Calculated properties

gas-phase reaction ZrPhCl3 → ZrCl3 + Ph by a collision-limit estimate on r2SCAN-D4//PBE0-D3(BJ) (remark: not checked against measurements) -> upper-limit estimate of log10(k∞ / s⁻¹) at T = 200 °C -16.2, upper-limit estimate of log10(k∞ / s⁻¹) at T = 300 °C -10.1, upper-limit estimate of log10(k∞ / s⁻¹) at T = 400 °C -5.9
gas-phase reaction SiH3I → SiH2I + H by a collision-limit estimate on PBE0-D3(BJ) (remark: not checked against measurements) -> upper-limit estimate of log10(k∞ / s⁻¹) at T = 200 °C -22.0, upper-limit estimate of log10(k∞ / s⁻¹) at T = 300 °C -15.1, upper-limit estimate of log10(k∞ / s⁻¹) at T = 400 °C -10.3
gas-phase reaction Mg(OSiMe3)2 → Mg(OSiMe3) + OSiMe3 by a collision-limit estimate on ωB97M(2)//PBE0-D3(BJ) (remark: not checked against measurements) -> upper-limit estimate of log10(k∞ / s⁻¹) at T = 200 °C -32.7, upper-limit estimate of log10(k∞ / s⁻¹) at T = 300 °C -23.6, upper-limit estimate of log10(k∞ / s⁻¹) at T = 400 °C -17.2
gas-phase reaction TeHCl → TeH + Cl by a collision-limit estimate on PBE0-D3(BJ) (remark: not checked against measurements; spin-orbit coupling is treated only roughly) -> upper-limit estimate of log10(k∞ / s⁻¹) at T = 200 °C -12.1, upper-limit estimate of log10(k∞ / s⁻¹) at T = 300 °C -7.3, upper-limit estimate of log10(k∞ / s⁻¹) at T = 400 °C -4.0
gas-phase reaction WF5(NEtMe) → WF5 + NEtMe by a collision-limit estimate on ωB97M-V//PBE0-D3(BJ) (remark: not checked against measurements; unsure, as CCSD(T) disagrees) -> upper-limit estimate of log10(k∞ / s⁻¹) at T = 200 °C -11.0, upper-limit estimate of log10(k∞ / s⁻¹) at T = 300 °C -5.6, upper-limit estimate of log10(k∞ / s⁻¹) at T = 400 °C -1.7
gas-phase reaction SeCl(OiPr) → SeCl + OiPr by a collision-limit estimate on CCSD(T)//PBE0-D3(BJ) (remark: not checked against measurements) -> upper-limit estimate of log10(k∞ / s⁻¹) at T = 200 °C -8.3, upper-limit estimate of log10(k∞ / s⁻¹) at T = 300 °C -3.6, upper-limit estimate of log10(k∞ / s⁻¹) at T = 400 °C -0.3
gas-phase reaction BH2(NHMe) → BH2 + NHMe by a collision-limit estimate on CCSD(T)//PBE0-D3(BJ) (remark: not checked against measurements) -> upper-limit estimate of log10(k∞ / s⁻¹) at T = 200 °C -43.9, upper-limit estimate of log10(k∞ / s⁻¹) at T = 300 °C -32.9, upper-limit estimate of log10(k∞ / s⁻¹) at T = 400 °C -25.1
the gas-phase reaction ZnMe(dmp) → ZnMe + dmp, dmp: 3-dimethylaminopropyl by a collision-limit estimate on PBE0-D3(BJ) (remark: not checked against measurements) -> upper-limit estimate of log10(k∞ / s⁻¹) at T = 200 °C -14.5, upper-limit estimate of log10(k∞ / s⁻¹) at T = 300 °C -8.5, upper-limit estimate of log10(k∞ / s⁻¹) at T = 400 °C -4.3
the gas-phase reaction RhCl(CO)2 → Rh(CO)2 + Cl by a collision-limit estimate on r2SCAN-D4//PBE0-D3(BJ) (remark: not checked against measurements) -> upper-limit estimate of log10(k∞ / s⁻¹) at T = 200 °C -24.2, upper-limit estimate of log10(k∞ / s⁻¹) at T = 300 °C -17.0, upper-limit estimate of log10(k∞ / s⁻¹) at T = 400 °C -11.9
gas-phase reaction SiF3(OPh) → SiF3 + OPh by a collision-limit estimate on r2SCAN-D4//PBE0-D3(BJ) (remark: not checked against measurements) -> upper-limit estimate of log10(k∞ / s⁻¹) at T = 200 °C -26.6, upper-limit estimate of log10(k∞ / s⁻¹) at T = 300 °C -18.5, upper-limit estimate of log10(k∞ / s⁻¹) at T = 400 °C -12.9
gas-phase reaction HfCl3(OEt) → HfCl2(OEt) + Cl by a collision-limit estimate on CCSD(T)//PBE0-D3(BJ) (remark: not checked against measurements) -> upper-limit estimate of log10(k∞ / s⁻¹) at T = 200 °C -38.6, upper-limit estimate of log10(k∞ / s⁻¹) at T = 300 °C -28.8, upper-limit estimate of log10(k∞ / s⁻¹) at T = 400 °C -21.9
gas-phase reaction PdF2 → PdF + F by a collision-limit estimate on ωB97M(2)//PBE0-D3(BJ) (remark: not checked against measurements; spin-orbit coupling is treated only roughly; a ground state's spin is unsure) -> upper-limit estimate of log10(k∞ / s⁻¹) at T = 200 °C -15.2, upper-limit estimate of log10(k∞ / s⁻¹) at T = 300 °C -9.7, upper-limit estimate of log10(k∞ / s⁻¹) at T = 400 °C -5.8
gas-phase reaction Hf(nPr)(OMe)3 → Hf(OMe)3 + nPr by a collision-limit estimate on ωB97M(2)//PBE0-D3(BJ) (remark: not checked against measurements) -> upper-limit estimate of log10(k∞ / s⁻¹) at T = 200 °C -12.2, upper-limit estimate of log10(k∞ / s⁻¹) at T = 300 °C -6.3, upper-limit estimate of log10(k∞ / s⁻¹) at T = 400 °C -2.2
gas-phase reaction Co(acac)(C2H4)2 → Co(acac)(C2H4) + C2H4, acac: acetylacetonato by a collision-limit estimate on PBE0-D3(BJ) (remark: not checked against measurements; a ground state's spin is unsure; at the collision or kT/h limit) -> upper-limit estimate of log10(k∞ / s⁻¹) at T = 300 °C 13.1, upper-limit estimate of log10(k∞ / s⁻¹) at T = 400 °C 13.1
gas-phase reaction Hf(NMe2)(OiPr)3 → Hf(OiPr)3 + NMe2 by a collision-limit estimate on ωB97M-V//PBE0-D3(BJ) (remark: not checked against measurements) -> upper-limit estimate of log10(k∞ / s⁻¹) at T = 200 °C -21.3, upper-limit estimate of log10(k∞ / s⁻¹) at T = 300 °C -14.0, upper-limit estimate of log10(k∞ / s⁻¹) at T = 400 °C -8.9
gas-phase reaction HfCp2(NMe2)2 → HfCp2(NMe2) + NMe2 by a collision-limit estimate on ωB97M(2)//PBE0-D3(BJ) (remark: not checked against measurements) -> upper-limit estimate of log10(k∞ / s⁻¹) at T = 200 °C -14.9, upper-limit estimate of log10(k∞ / s⁻¹) at T = 300 °C -8.8, upper-limit estimate of log10(k∞ / s⁻¹) at T = 400 °C -4.6